Calculated properties

amorphous InGaZnO4 (a-InGaZnO4), O atom (bonded to 1 In and 3 Zn; 3.00 Å from the defect) at an O vacancy holding two H (charge 0; as two H on metals; the missing O was bonded to 1 Ga and 3 Zn; nearest metals Zn at 1.7 Å, Zn at 1.9 Å, Zn at 2.5 Å, Ga at 3.1 Å and In at 3.4 Å)
functional: HSE06 on r²SCAN geometries
remark: such values missed their lab check; a learned potential made the glass
nuclear quadrupole coupling constant C_Q of ¹⁷O: -2.19 MHz